Calculated properties

## Bi1 In4 Sb3 in P-43m, +2.4% strain along [001], no Poisson relaxation
r2SCAN results
remark: without LO-TO splitting
highest-frequency Γ mode without LO–TO splitting: 162 cm^-1

## In1 Pd6 Zr1 in P4/mmm
PBEsol results
remark: without LO-TO splitting
highest-frequency Γ mode without LO–TO splitting: 206 cm^-1

## ordered Ga0.5Al0.5Te0.125Se0.875 in P3m1
HSE06+D3(BJ) results
atomic volume: 24.3 Å³ per atom

## double perovskite NaLa2TaO6, under uniaxial strain of +2% in the [100] direction
HISS results
calculated lowest direct bandgap: 6.653 eV

## F1 La1 S2 Sr1 in P4/nmm
HSE06 results
mass density: 4.234 g/cm³
⟨d_NN⟩: 2.625 Å
cell length a: 4.115 Å
c: 14.35 Å
mean Sr-site bond distance (CN = 4): 2.488 Å

## La3GeTe2 in P-3m1
PET-OMAD-S (machine-learned potential) results
remark: without LO-TO splitting
highest-frequency Γ mode without LO–TO splitting: 155 cm^-1

## Ni1 O6 P2 in C2/m, in the NiV2O6 lattice
PBEsol results
maximum site-projected spin moment: 1.607 μ_B

## Ag4 Co1 Ni1 in P4/mmm, in the CoNiCu4 lattice
LDA results
magnetization M: 0.21 μB/atom